- La₃NbSb₅ in P6₃/mcm, No. 193: DFT-r2SCAN (remark: doubtful: it includes the strain energy of another functional's geometry) heat of formation -1.05 eV atom⁻¹
- VHfS₄ in I4̄, No. 82: BEEF-vdW (remark: doubtful: it includes the strain energy of another functional's geometry) heat of formation -0.98 eV atom⁻¹
- PtCuAl6 in P4/mmm: DFT-r2SCAN heat of formation -0.32 eV atom⁻¹
- CaY₃Al₈ in R3m, No. 160: WC (remark: doubtful: it includes the strain energy of another functional's geometry) heat of formation -0.51 eV atom⁻¹
- ErAlSi₂ in P3̄m1, No. 164: DFT-r2SCAN heat of formation -0.56 eV atom⁻¹
- Sc₂MnCuIn₄ in Amm2, No. 38: DFT (LDA) (remark: doubtful: it includes the strain energy of another functional's geometry) heat of formation -0.18 eV atom⁻¹
- RbIF6 in R-3m: DFT-HSE06 (remark: doubtful: it includes the strain energy of another functional's geometry) heat of formation -1.90 eV atom⁻¹
- Cd5Pb2S6Se in R3m: DFT-PBEsol heat of formation -0.50 eV atom⁻¹
- Ta₅W₄Co in P4/mmm, No. 123: N12 heat of formation -0.08 eV atom⁻¹
- TiMo₂Al₂ in P4/mbm, No. 127: DFT-PBEsol heat of formation -0.20 eV atom⁻¹
- Co₃Ge in Cmcm, No. 63, ferromagnetic configuration: RPA@PBEsol (remark: doubtful: it includes the strain energy of another functional's geometry) heat of formation -0.06 eV atom⁻¹
- MoReIrGe in F4̄3m, No. 216: rSCAN heat of formation 0.27 eV atom⁻¹
- SiGe₂C in P3m1, No. 156: mBEEF (remark: doubtful: it includes the strain energy of another functional's geometry) heat of formation 0.99 eV atom⁻¹
- PtMnPb₂O₆ in R3̄, No. 148: DFT-PBEsol heat of formation -1.11 eV atom⁻¹
- CdSnZn₂Te₄ in Aem2, No. 39: DFT-PBEsol heat of formation -0.23 eV atom⁻¹
- C₁₀H₄F₂O₂S in Pnma, No. 62: PBEsol+D3(BJ) (remark: doubtful: it includes the strain energy of another functional's geometry) heat of formation -0.27 eV atom⁻¹